First-principles data

orthorhombic AlGa3N2PSb [Imm2] | PET-OMat-S (machine-learned potential) | ΔHf -0.1 eV atom⁻¹
tetragonal Nb5Se4 [I4/m] | SCAN+rVV10 (remark: doubtful: it includes the strain energy of another functional's geometry) | ΔHf -0.8 eV atom⁻¹
hexagonal LaAg2Sn [P63/mmc] | SOGGA (remark: doubtful: it includes the strain energy of another functional's geometry) | ΔHf -0.4 eV atom⁻¹
triclinic Zn3As2O8 [P-1] | SCAN+rVV10 (remark: doubtful: it includes the strain energy of another functional's geometry) | ΔHf -1.6 eV atom⁻¹